First-principles data

- B2 La3 Ni7 (space group R3̄m, no. 166): r2SCAN meta-GGA total magnetic moment per atom 0.00 μB/atom
- Bi4 Ca1 Th1(151) surface (space group Cmcm, no. 63): r2SCAN+rVV10 surface energy γ 0.69 J m⁻²
- O2 Ra1 Rb2 (space group P3̄m1, no. 164): r2SCAN+rVV10 E_form -1.68 eV/atom
- MoIrP (space group Pnma): r2SCAN meta-GGA crystallographic density Dx 12.76 g/cc, ΔE vs. competing phases 47 meV per atom, cohesive energy per atom 5.93 eV/atom, DOS at EF 0.19 per eV per atom
- Al1 In1 S3 (space group Cc, no. 9), Hᵢ center: the study of a defect (r2SCAN, against HSE06's band edges) E_form (mid-gap Fermi level, growth conditions favoring the defect) 0.99 eV
- MoC deposited on a bilayer of 2.5-nm-thick HfO₂ atop 0.7-nm-thick SiO₂, with 1 Sc incorporated in the capping plane: VASP (PBE) threshold gate voltage -0.305 V, log₁₀ of the gate dielectric leakage -4.02 A/cm², channel carrier density ns 14.6 10¹²/cm², effective WF 3.91 eV
- vacancy on a fourfold site next to Ti and Sc in Y₂O₃ at a relative chemical potential Δμ(O) of −4 eV: our DFT code (r2SCAN, Freysoldt) first-electron trap depth 2.08 eV, E_relax for the first trapped electron 1.05 eV, defect correlation energy U 0.487 eV, BE 0.661 eV
- InSe (dopant: Cd, doping density: 10^17.5/cm³, growth: 600 °C at anion share 0): our DFT code (r2SCAN) log10 hole carrier concentration (cm-3) 6.584, acceptor ionization energy 0.0587 eV, decimal logarithm of the compensation charge density in cm⁻³ 17.76, dopant supersaturation -0.172 eV
- cesium tungstate (space group Pnma, no. 62): r2SCAN meta-GGA electronic contribution to the dielectric constant from r2SCAN 2.66
- Au1 Cs1 I4 O12 (space group C2, no. 5): r2SCAN meta-GGA total magnetic moment per atom 0.00 μB/atom
- Cl1 Mo1 Na3 O4 (space group P4/nmm, no. 129), element: Na, temperature: 600, vacancies: 2: PET-MAD, by classical dynamics (remark: an upper limit) base-10 logarithm of the sodium tracer diffusivity D* (or its upper bound) at 600 K and 2% vacancies on the Na sublattice, by MD using a universal MLIP -7.26 cm²/s, base-10 logarithm of the sodium ion conductivity (or its upper limit) at 600 K with 2% vacancies on the sodium sublattice from molecular dynamics using a universal machine-learning potential -2.55 S/cm
- tin selenohypodiphosphate (space group Pc, no. 7): r2SCAN+rVV10 shallow-acceptor binding energy (hydrogenic effective-mass model) 23.69 meV, acceptor Bohr radius 10.3 Å, hydrogenic donor binding energy 16.90 meV, orbit radius of a donor electron in the hydrogenic model 15.1 Å, effective static dielectric constant seen by a point charge 27.8
- Pd2ZrIn (space group Fm-3m): r2SCAN meta-GGA crystallographic density Dx 9.76 g/cc, ΔE vs. competing phases -28 meV per atom, cohesive energy per atom 4.82 eV/atom, DOS at EF 0.65 per eV per atom
- Mo2BC (space group Cmcm): r2SCAN meta-GGA crystallographic density Dx 8.63 g/cc, ΔE vs. competing phases 63 meV per atom, cohesive energy per atom 6.55 eV/atom, DOS at EF 0.36 per eV per atom; vs experimental value: density 8.74 g/cm³ (from unit cell)
- Al2 Ga2 S5 Se1 (space group P2/m, no. 10): optB86b-vdW crystallographic density Dx 3.48 g/cc, ΔE vs. competing phases 30 meV per atom
- Pt1 V3 (space group P4/mmm, no. 123): DFT (PBE) E_form -0.29 eV/atom
- calcium fluoroberyllate (space group I4₁/amd, no. 141): r2SCAN meta-GGA cell volume per atom 12.0 Å3/atom
- CsIr2Si2 (space group I4/mmm), (001) surface, another cut: r2SCAN+rVV10 surface energy γ 0.69 J m⁻²
- GeMe3(NMe2), 330 °C: our DFT code (PBE-D3) transition-state (TS) energy for the reaction on oxide 0.00 eV, reaction energy on oxide -0.55 eV, log10 selectivity towards oxide 6.22, base-10 logarithm of the exposure in Pa·s needed to coat the hole 3.22
- Ba1 Pt1(110) surface (space group Pm3̄m, no. 221): DFT (PBE) surface energy γ 0.47 J m⁻²
- antimony selenide (space group P2₁/c, no. 14): HSE06 hybrid DFT calculated direct band gap 1.62 eV; vs experimental value: Sb2Se3 (orthorhombic, Pnma): smallest direct gap 1.17 eV (298 K)
- As3 Ga4 S2 Tl1 (space group P4̄m2, no. 115): r2SCAN+rVV10 cell volume per atom 22.9 Å3/atom
- Br3 Cd1 Pb1 (space group R3̄, no. 148): r2SCAN+rVV10 E_form -0.80 eV/atom
- Hg-doped Al₁₈Ga₁₈N₃₆: VASP (PBE) energy of the defect level above the VB edge 0.6697 eV, hole capture barrier 0.505 eV, radiative electron capture coefficient 1.02 10⁻¹³ cm³/s